Computed values

formula; symmetry; system; functional; theoretical band gap [eV]; lab value
Pd4Se3S5; P3m1; -; DFT (LDA); 0.00; -
CdHg4SSe4; I-4m2; (100) surface, 8.6 Å film; HISS; 1.71; -
wurtzite BeSe; -; -; hybrid DFT (HSE06); 4.16; BeSe (F-43m): band gap = 4.0 eV
AlHfNbO6; P42nm, tetragonal; (100) face, 9.3-Å-thick slab; HISS+SOC; 5.06; -
CdHgZn2Te2Se2; Pm, monoclinic; -; DFT (PBEsol); 0.17; -
Ga4BNP4; Cm; (010) surface, 3.6 Å film; DFT (PBEsol); 1.78; -
Mg5CdS6; C2/m; (010) surface, 16.6 Å film; HSE12; 2.70; -
Ba3Ga2Ge2; Immm; (010) surface, 5.0 Å film; HSEsol; 0.00; -
YbAuSb; P63mc; -; DFT (PBEsol); 0.00; -
Ta5Mo; C2/m, monoclinic; (100) face, 19.6-Å-thick slab; HSE12; 0.00; -
tetragonal CsAgCl2; -; (100) face, 7.4-Å-thick slab; hybrid DFT (HSE06); 3.81; CsAgCl2 (Cmcm): optical gap = 4.38 eV (powder, indirect, microcrystals grown with NaCl additive (Na/Ag = 0.5), Tauc plot)
LuSbI6; C2, monoclinic; free-standing 2D crystal, 2-layer slab; HSE06+D3; 3.31; -